Zn₃AuPtPdZr₃ in P-6 by DFT-r2SCAN → field gradient Vzz (Zr) 3.33 ×10²¹ V/m², field gradient's asymmetry (Zr) 0.66, quadrupole coupling size (Zr) 14.2 MHz, highest NQR line (Zr) 3.97 MHz, field gradient Vzz (Pd) 14.1 ×10²¹ V/m², field gradient's asymmetry (Pd) 0.00
Al₂PdFe in P4/mmm by DFT-r2SCAN → mean Bader basin volume (Fe) 18.8 Å³, mean Bader basin volume (Pd) 20.7 Å³, mean Bader basin volume (Al) 6.2 Å³
C₄H₁₂CoN₂O₆S₂ in P2₁/c by r2SCAN+rVV10 shifted to the HSE06 gap → refractive index at long wavelengths 1.59, electronic permittivity 2.52, refractive index at 589 nm 1.60, birefringence at long wavelengths 0.023, birefringence at 589 nm 0.023, Abbe number 88
ZrNiSi2 in Cmcm by DFT-r2SCAN → nearest neighbours (Ni–Si) 2.18 Å, nearest neighbours (Zr–Si) 2.81 Å